DFT results

| formula | case | functional | remark | result |
|---|---|---|---|---|
| a-GaZnO (Ga:Zn = 1:2) | O atom (bonded to 1 Ga and 3 Zn; 2.88 Å from the defect) at an O vacancy holding one H (charge +1; as H on metal; the missing O was bonded to 2 Ga and 1 Zn; nearest metals Zn at 1.9 Å, Ga at 2.0 Å, Ga at 2.4 Å, Zn at 3.2 Å and Ga at 3.3 Å) | LAK on r2SCAN geometries | such values missed their lab check; a learned potential made the glass | electric quadrupole coupling constant C_Q of the O-17 nucleus -2.55 MHz |
| reaction SiH2(SiH3)-SiH3 + HF2⁻ (Si-Si cleavage, aqueous, Si cluster model) | 4 extra explicit H2O, [etchant] = 1 M, direct, adduct-free alternative to the lowest pathway found | ωB97M-V/SMD//B3LYP-D4 | this method missed its lab check | activation free energy at 25 °C (largest rise from the reactants or any earlier minimum) 105.3 kJ mol⁻¹ |
| fluorine-modified germanium (100) (starting surface: clean, p(2×2) asymmetric dimers, amount added: 4.7 atoms/nm²) | recoil ejection of F from the surface, topmost F, bonded to 1 surface Ge atom, initial velocity along the outward normal, 1.28 nm² supercell, T = 0 K | DFT-r2SCAN | Bader's method divides the host's own bonds unreliably | average net atomic charge (Bader) per Ge atom bonded to it before the recoil is applied 0.65 e |
| interstitial H in amorphous In-Ga-Zn oxide (In:Ga:Zn = 5:1:6) | mean over samples | r2SCAN + transition-state theory | a learned potential made the glass; the activation energy is too high, to judge by measurements | log10 of the defect diffusivity in cm²/s, charge +1, 100 °C -15.5 |
| rhombohedral (R3m) InGaZnO4 in which 1% of the O is replaced by F ([F] = 4.9×10²⁰ cm⁻³) | Ga, Zn in separate layers, ordered array of neutral dopants, site adjacent to 1 Ga and 3 Zn atoms, undoped-host r2SCAN cell, site point group 3m, SOC off | TASK on r2SCAN geometries | the same calculation in HSE06 missed its lab check; another form is close in energy, and other methods may prefer it | calculated doped-minus-undoped band gap difference using the host-like band edges -0.019 eV |
| dissociation of adsorbed RhCl(PF3)2 to adsorbed RhCl(PF3) and PF3 on the Rh(111) surface with CH3 preadsorbed at a coverage of 6.4 nm⁻² | A = 1.57 nm² | r2SCAN+rVV10//rev-vdW-DF2 | the same calculation in rev-vdW-DF2 missed its lab check on clean surfaces' barriers; the barrier may be too high, as the path starts above the reactants' lowest state; any barrier to entering the layer is left out; the slab's lower magnetic state isn't used | saddle-point energy with respect to the gaseous reactant -2.32 eV |
| first transition state in the aqueous cleavage of the B-O bond of B(OH)2-OSi(OH)3 (a cluster model of borosilicate glass) by H3PO4 | 6 further explicit waters, etchant at 1 mol/L, associative path; at this point: B-O forms and H transfer | B3LYP-D4/C-PCM | - | B–O_LG distance (LG: leaving group) 1.404 angstrom; magnitude of the imaginary vibrational frequency 178 1/cm; B-O distance (forming bond) 1.968 angstrom; ∠(forming bond, bond to LG) 96 degrees |
| bilayer WSSe with the Se–Se interface (S–W–Se/Se–W–S) and AbA BcB stacking | P⊥ = 1 GPa, sites bottom → top, anions uppercase | r2SCAN+rVV10 | not checked against measurements | vertical distance between the nearest atomic planes of adjacent layers 3.204 angstrom; electrostatic potential offset between vacuum plateaus (top minus bottom) -47.0 mV; interlayer shear phonon frequency with the layers treated as rigid 16.8 1/cm; layer-breathing phonon frequency with the layers treated as rigid 31.0 1/cm; splitting between the two highest valence bands at K 59 meV; interlayer electrostatic potential difference (top minus bottom, averaged over each layer's atoms) -45.2 mV |
| the gas-phase ion-pair formation e⁻ + Te(NH2)(NHtBu) → Te(NHtBu)⁺ + NH2⁻ + e⁻ | - | r2SCAN-D4//ωB97X-D3(BJ) | not checked against measurements; a ground state's spin is unsure | thermochemical onset at 0 K 8.93 eV |
| (100)-oriented Si0.5Ge0.5 with a 2×1 surface whose dimer atoms each carry one Cl | etch step (*Ge)(*Si)GeCl2 + H(g) → (*Si)GeHCl2 + *Ge• (H• breaking the Ge-Ge back bond; once the site has reacted with 1 Cl2), at a site with one Ge that starts bonded to Cl at 2.18, Cl at 2.27, Si at 2.44 and Ge at 2.52 Å, whose 2.52 Å bond breaks, 1.22 nm² cell | HSE06-D3(BJ)//r2SCAN+rVV10 | includes the strain of a crowded layer; its k-points omit Γ, so the gap may be too wide; one random arrangement of the alloy | calculated HOMO–LUMO gap of the thin slab before the step, including surface states 1.85 eV; energy of the highest occupied state of the initial slab, referenced to vacuum -6.56 eV; slab conduction band minimum (CBM) including surface states, relative to vacuum, before reaction -4.71 eV |
| bare GaN(10-10) surface | C atom (bonded to 2 H and C, and to Ga of the surface) of intact adsorbed C2H4, θ = 1.01 nm⁻² | PBEsol ΔSCF on r2SCAN+rVV10 geometries | its lab check passed, but had no case like this | C 1s core-level binding energy (CLBE, from the surface's pre-adsorption vacuum level, aligned to one measured peak) 288.64 eV |
| perovskite BaZrO3 with 1 Ga for Zr and 1 Nb for Zr in 8 formula units | lowest arrangement found, stress-free, space group C2/m, pseudocubic axes a ≤ b ≤ c, single domain at 0 K and fixed strain | DFT (LDA) | the same calculation in r2SCAN+rVV10 missed its lab check | mean static dielectric constant ε0 54.2; static κ along the a axis 49.7; static permittivity in the b direction 49.7; εc(0) 63.4 |